r²SCAN gives Ir at a substitutional site in C (Fd$\bar{3}$m, #227) (net charge -1 e) a distance of the iridium atom from its nominal lattice position of 0.25 Å.